SnGaCuNiLa (P4/nmm) / r²SCAN / electrons per atom (filled shells, Sn 5s): 1.4 / band centre from the Fermi level (filled shells, Sn 5s): -7.83 eV / electrons per atom (filled shells, Sn 5p): 2.8 / band centre from the Fermi level (filled shells, Sn 5p): -3.32 eV
MgSr3GeN4 (Pnna) / r²SCAN / elastic constant (C11): 172 GPa / elastic constant (C12): 44.2 GPa / elastic constant (C13): 56.5 GPa / elastic constant (C22): 183 GPa / elastic constant (C23): 21.2 GPa / elastic constant (C33): 135 GPa
Na2Ag2PuSe4 (C2/m) / r²SCAN / electron effective mass: 9.90 electron masses
VP2O7 (C2/c) / r2SCAN+U / shear modulus: 39.0 GPa / Young's modulus: 84.0 GPa / Poisson ratio: 0.08 / density: 3.09 g/cm³ / hydrostatic bulk modulus: 28.5 GPa / universal anisotropy index: 0.91